compound  symmetry  system  theory  remark  result
gallium aluminum nitride GaAl7N8  Cm  Ag substitutional on Al, ordered-alloy cell, site 2a, N coordination number 4, mean interatomic distance to these N atoms 1.90 Å  DD-RSH-CAM  -  upper limit of the stable charge-state range 1 e; lowest value of q among the stable charge states -2 e
oxygen vacancy in 3:1:2 amorphous In-Ga-Zn oxide (In:Ga:Zn cation ratio)  -  sample #3, 168 atoms  HSE06 + transition-state theory with r²SCAN prefactors  a learned potential made the glass; not checked against measurements; corrected for the glass's own relaxation  log10 of the pre-exponential factor of the diffusion coefficient in cm²/s, q = +2, from 100 to 400 °C -1.5